Computed values

* non-crystalline SiO2 with 4.1 surface OH groups per square nanometer, reaction O-[C3H9Si]* + HfI4 → O-HfI3* + [C3H9Si]I at a full inhibitor layer of (dimethylamino)trimethylsilane (bound by SiMe3(NMe2) + H* → SiC3H9* + C2H7N; 2.8 per nm²), less one molecule per cell,, 1.45 nm² periodic slab, gas held at 10 Pa: transition-state theory on HSE06-D3(BJ)//r²SCAN+rVV10 (remark: not checked against measurements; an unconfirmed saddle; one patch of a glass that a learned potential made; the slab has a lower form; with estimated vibrations) log10 of the site-normalised net rate (s⁻¹) at 150 °C, parallel reactions not considered -16.5, log10 of the site-normalised net rate (s⁻¹) at 250 °C, parallel reactions not considered -13.6, log10 of the site-normalised net rate (s⁻¹) at 350 °C, parallel reactions not considered -11.6
* amorphous Si3N4, surface groups: 4.3 NH2/nm² + 4.3 NH/nm², reaction [C6H5O]* + MoO2Cl2 → Cl* + [C6H5O]MoO2Cl at a full inhibitor layer of phenol (bound by phenol → C6H5O* + H*; 1.7 per nm²), 1.16 nm² periodic slab, gas held at 10 Pa: transition-state theory on HSE06-D3(BJ)//r²SCAN+rVV10 (remark: not checked against measurements; its edge-sharing tetrahedra may be unusually reactive; one patch of a glass that a learned potential made; the slab has a lower form; with estimated vibrations) log10 of the site-normalised net rate (s⁻¹) at 250 °C, parallel reactions not considered -6.8, log10 of the site-normalised net rate (s⁻¹) at 400 °C, parallel reactions not considered -4.0, log10 of the site-normalised net rate (s⁻¹) at 550 °C, parallel reactions not considered -3.3